First-principles data

## sulvanite Cu$_3$NbTe$_4$ in P-43m
DFT-HSE06 results
theoretical bandgap energy: 1.58 eV

## TiGeO$_4$(110) surface in P-42$_1$m
band alignment in G0W0 (on r²SCAN's bands) results
E$_{vac}$ − E$_{VBM}$ at the G0W0 level: 8.77 eV
G0W0 electron affinity of the most stable surface: 5.26 eV

## MoNiP$_8$ in P-31c
DFT-r2SCAN results
shear modulus G: 114 GPa
elastic modulus (E): 271 GPa

## TiIr$_3$Al$_2$(116) surface in P4/mmm
DFT-r2SCAN results
vacuum work function: 4.38 eV

## Bi$_2$Mg$_4$O$_9$ in P-3c1, interstitial S (S$_\text{i}$)
DFT-r2SCAN results
binding energy E$_b$ of one inserted S atom: -0.51 eV
ΔV$_{rel}$(S_i): 33.4 Å3
ΔM$_{tot}$ of the cell on adding one S atom: 2 μB

## Co$_2$Ge$_3$ in C2/c
DFT-r2SCAN results
density: 7.61 g/cm³
E$_{compound}$ − E$_{competing}$ phases: 99 meV atom⁻¹
cohesive energy: 4.20 eV atom⁻¹
density of states at the Fermi level: 0.34 per eV per atom

## BaCo$_3$(P$_2$O$_7$)$_2$ in P2$_1$/c
r²SCAN+U results
shear modulus G: 46 GPa
elastic modulus (E): 119 GPa

## ZrGeO4 in I41/a
DFT-r2SCAN results
fully quasi-harmonic mean linear thermal expansivity at T = 300 K computed with r2SCAN: 4.9 ×10⁻⁶ K⁻¹
absolute ratio of negative- to positive-Grüneisen mode contributions to thermal expansion at 300 K, calculated with r²SCAN: 0.00 %

## Cu$_2$ZnGeTeS$_3$(010) surface in Cm
DFT-r2SCAN results
γ$_{surf}$: 0.50 J m⁻²

## MoZn$_3$ in I4/mmm
RPBE results
RPBE ΔE$_{ads}$(*H): -0.14 eV
*OH adsorption energy ΔE from RPBE: -0.65 eV
RPBE adsorption energy difference ΔE_H − ΔE_OH: 0.50 eV

## ZnBeGe$_2$N$_4$ in I-4, Cr-on-Ge substitution (Cr$_\text{Ge}$)
derived from HSE06, and from the study of a defect (r²SCAN, against HSE06's band edges) results
depth of the Cr acceptor level from the nearest band edge: 0.60 eV

## MnTiSe$_4$ in P2/m
r²SCAN+rVV10 results
shear modulus G: 20 GPa
elastic modulus (E): 49 GPa

## Sc6Cu2O in C2/m
DFT-r2SCAN results
shear modulus G: 40 GPa
elastic modulus (E): 103 GPa

## ZnAlPS in Pca21
DFT-HSE06 results
theoretical bandgap energy: 3.41 eV

## GaGeSb in P-3m1
r²SCAN+rVV10 results
density: 5.49 g/cm³
E$_{compound}$ − E$_{competing}$ phases: 83 meV atom⁻¹
cohesive energy: 3.35 eV atom⁻¹
density of states at the Fermi level: 0.05 per eV per atom

## Fe5Cr(PO4)6 in R3, ion: H, by: interstitial, directions: 3
r²SCAN+U (on a learned potential's structures, which DFT didn't relax again where its forces were small, with any size correction from that potential's own relaxations) results
3D migration barrier of interstitial H: 0.962 eV